{"compound": "MnGa", "space_group": "P213", "system": "at 15 GPa", "method": "HSEsol", "computed band gap [eV]": 0.00}
{"compound": "ZrNbSi2O7", "space_group": "C2", "system": "at the lattice parameters of ZrVSi2O7", "method": "PBEsol", "remark": "doubtful: a missing or small moment may come from starting with too little spin, or none", "computed band gap [eV]": 0.00}
{"compound": "Fe2SnSi", "space_group": "Immm", "method": "PBEsol", "computed band gap [eV]": 0.00}
{"compound": "Ag3H2F", "space_group": "I4/mmm", "method": "HSE06", "computed band gap [eV]": 1.60}
{"compound": "Mo2ZrCN2", "space_group": "P3m1", "system": "at the lattice parameters of Hf2ZrCN2", "method": "LDA (VWN)", "computed band gap [eV]": 0.00}
{"compound": "Hg3ZnSe4", "space_group": "I-42m", "method": "revM06", "computed band gap [eV]": 1.77}
{"compound": "Sr2SiF8", "space_group": "C2/m", "method": "HSE06", "computed band gap [eV]": 8.90}
{"compound": "Cd3PBr2Cl", "space_group": "Pm", "method": "PBEsol", "computed band gap [eV]": 1.15}
{"compound": "InAl3P2Sb2", "space_group": "R3m", "system": "biaxial ε_∥ = +1%, (0001) plane", "method": "HSE06", "computed band gap [eV]": 1.13}
{"compound": "Ba4PC", "space_group": "P2/m", "method": "HSE03+SOC", "computed band gap [eV]": 0.00}
{"compound": "Bi3AsSe3Te3", "space_group": "R3m", "method": "HSE06+D3(BJ)", "computed band gap [eV]": 0.81}
{"compound": "Mg2MoPt3", "space_group": "P4/mmm", "method": "r²SCAN+SOC", "computed band gap [eV]": 0.00}
{"compound": "GeSi2", "space_group": "Imma", "system": "-1% uniaxial deformation along [010]", "method": "r²SCAN0", "computed band gap [eV]": 1.67}
{"compound": "Rb4HFBr2", "space_group": "P2/m", "method": "HSE06", "computed band gap [eV]": 4.80}
{"compound": "Ta2CO", "space_group": "P4/mmm", "method": "TM", "computed band gap [eV]": 0.00}
{"compound": "ScAlO2Cl2", "space_group": "Pmm2", "method": "HSE06+D3", "computed band gap [eV]": 5.62}